Calculated properties

Formula, Space group, Method, Remark, Result
Hf4CuC2S, P-6m2, MACE-MPA-0 (machine-learned potential), doubtful: the cell is unstable against strain in DFT, Hill-averaged shear modulus G_H 43.55 GPa; aggregate Young's modulus Y (VRH) 117.3 GPa; single-crystal elastic constant C11 273.3 GPa; single-crystal elastic constant C12 96.69 GPa; single-crystal elastic constant C13 75.31 GPa; single-crystal elastic constant C33 155.2 GPa
GaFe, "Pm-3m, No. 221", SevenNet-0 (machine-learned potential), -, Hill-averaged shear modulus G_H 37.94 GPa; aggregate Young's modulus Y (VRH) 102.3 GPa; single-crystal elastic constant C11 128.2 GPa; single-crystal elastic constant C12 105.0 GPa; single-crystal elastic constant C44 79.06 GPa; Hill-averaged Poisson ratio 0.349
AgNb5, "P4/mmm, No. 123", PET-OMat-S (machine-learned potential), -, Hill-averaged shear modulus G_H 28.32 GPa; aggregate Young's modulus Y (VRH) 79.96 GPa; single-crystal elastic constant C11 206.7 GPa; single-crystal elastic constant C12 140.4 GPa; single-crystal elastic constant C13 122.8 GPa; single-crystal elastic constant C33 182.6 GPa
Na2Ga2OSe3, C2, SevenNet-0 (machine-learned potential), -, Hill-averaged shear modulus G_H 11.56 GPa; aggregate Young's modulus Y (VRH) 30.96 GPa; Hill-averaged Poisson ratio 0.339; longitudinal wave speed c_L in a polycrystal 3.478 km s⁻¹; isotropic aggregate V_S 1.718 km s⁻¹; Θ_D (elastic) 201.2 K
Hg2Zn2SeTe3, "Pmm2, No. 25", Stillinger-Weber (force field), -, Hill-averaged shear modulus G_H 17.92 GPa; aggregate Young's modulus Y (VRH) 48.05 GPa; highest phonon frequency at q = 0 for the cell used in the calculation 295.3 cm⁻¹; Hill-averaged Poisson ratio 0.341; longitudinal wave speed c_L in a polycrystal 3.252 km s⁻¹; isotropic aggregate V_S 1.598 km s⁻¹
PbFe3Ge2, "P-6m2, No. 187", MACE-MPA-0 (machine-learned potential), -, Hill-averaged shear modulus G_H 42.10 GPa; aggregate Young's modulus Y (VRH) 109.9 GPa; single-crystal elastic constant C11 196.7 GPa; single-crystal elastic constant C12 95.07 GPa; single-crystal elastic constant C13 40.47 GPa; single-crystal elastic constant C33 134.0 GPa
Mo3Ta2, "I4/mmm, No. 139", EAM (force field), -, Hill-averaged shear modulus G_H 94.96 GPa; aggregate Young's modulus Y (VRH) 250.2 GPa; single-crystal elastic constant C11 339.2 GPa; single-crystal elastic constant C12 172.6 GPa; single-crystal elastic constant C13 170.8 GPa; single-crystal elastic constant C33 349.7 GPa
antiperovskite Sc3BPb, -, PBEsol, -, Hill-averaged shear modulus G_H 70.43 GPa; aggregate Young's modulus Y (VRH) 165.5 GPa; single-crystal elastic constant C11 199.1 GPa; single-crystal elastic constant C12 27.73 GPa; single-crystal elastic constant C44 61.76 GPa; Hill-averaged Poisson ratio 0.175
V4SiTe8, F-43m, PET-OMat-S (machine-learned potential), -, Hill-averaged shear modulus G_H 23.87 GPa; aggregate Young's modulus Y (VRH) 58.92 GPa; single-crystal elastic constant C11 63.42 GPa; single-crystal elastic constant C12 23.74 GPa; single-crystal elastic constant C44 27.01 GPa; Hill-averaged Poisson ratio 0.234
MgSn2P2, Cmc21, PBEsol, -, Hill-averaged shear modulus G_H 20.12 GPa; aggregate Young's modulus Y (VRH) 52.16 GPa; Hill-averaged Poisson ratio 0.296; longitudinal wave speed c_L in a polycrystal 3.925 km s⁻¹; isotropic aggregate V_S 2.112 km s⁻¹; Θ_D (elastic) 244.0 K
LiCsTe, "Pnma, No. 62", PBEsol, -, Hill-averaged shear modulus G_H 7.06 GPa; aggregate Young's modulus Y (VRH) 17.89 GPa; Hill-averaged Poisson ratio 0.268; longitudinal wave speed c_L in a polycrystal 2.391 km s⁻¹; isotropic aggregate V_S 1.346 km s⁻¹
VInCaF6, "P312, No. 149", PET-OMat-S (machine-learned potential), -, Hill-averaged shear modulus G_H 10.06 GPa; aggregate Young's modulus Y (VRH) 26.87 GPa; single-crystal elastic constant C11 60.45 GPa; single-crystal elastic constant C12 39.03 GPa; single-crystal elastic constant C13 16.57 GPa; single-crystal elastic constant C33 23.49 GPa
Ga3InBAs5, "R3m, No. 160", MACE-MPA-0 (machine-learned potential), -, Hill-averaged shear modulus G_H 28.69 GPa; aggregate Young's modulus Y (VRH) 74.97 GPa; single-crystal elastic constant C11 106.8 GPa; single-crystal elastic constant C12 46.58 GPa; single-crystal elastic constant C13 36.16 GPa; single-crystal elastic constant C33 130.4 GPa
KSrP, F-43m, PBEsol, -, Hill-averaged shear modulus G_H 14.64 GPa; aggregate Young's modulus Y (VRH) 37.72 GPa; single-crystal elastic constant C11 57.77 GPa; single-crystal elastic constant C12 15.62 GPa; single-crystal elastic constant C44 11.43 GPa
Ca3Ga2O6, I4/mmm, MACE-MPA-0 (machine-learned potential), -, Hill-averaged shear modulus G_H 45.14 GPa; aggregate Young's modulus Y (VRH) 120.9 GPa; single-crystal elastic constant C11 167.3 GPa; single-crystal elastic constant C12 153.1 GPa; single-crystal elastic constant C13 61.28 GPa; single-crystal elastic constant C33 239.5 GPa
GaAlSSe2, "R3m, No. 160", PET-OMat-S+D3(BJ) (machine-learned potential), -, Hill-averaged shear modulus G_H 23.75 GPa; aggregate Young's modulus Y (VRH) 59.92 GPa; single-crystal elastic constant C11 115.9 GPa; single-crystal elastic constant C12 34.81 GPa; single-crystal elastic constant C13 9.05 GPa; single-crystal elastic constant C33 63.92 GPa